Calculated properties

* adsorbed SiBr(CH₃)₃ on Mo(110): rev-vdW-DF2 minimum adsorbate–surface Br–Mo distance 2.79 Å, longest C-Si bond length in the adsorbate 1.87 Å, d_Si–Br of the adsorbed species 2.40 Å